Simulation summary

one adsorbed Au atom on a (111)-oriented Cu substrate compressed by 3% along both in-plane directions / r2SCAN+rVV10 (remark: this method missed its lab check on metal adatoms) / adatom adsorption energy, E$_{ads}$ = E(slab+atom) − E(slab) − E(atom): -3.379 eV